At the a learned potential, on a structure that the potential relaxed and DFT didn't level, O3 S1 Si2 (space group Cmcm, #63) shows a volume by a learned potential, on a structure that it relaxed and DFT didn't of 16.75 Å³ per atom, a formation energy by a learned potential, on a structure that it relaxed and DFT didn't of -2.511 eV per atom and an energy above rivals by a learned potential, on a structure that it relaxed and DFT didn't of 77 meV per atom.